First-principles data

Compound & Case & Functional & Bond order (Wiberg) of the Zr–O linkage to the departing fragment \\
\hline
the third intermediate in the aqueous cleavage of the Zr-O bond of ZrF3-OZr(OH)3 (a cluster model of ZrO2) by H2O2 (keeping its O-O bond) & 3 further explicit waters, etchant at 1 mol/L, a path on which the metal first binds the new group; at this point: with the bond whole and a new group other than water on the metal & ωB97M-V/SMD//B3LYP-D4 & 0.35 \\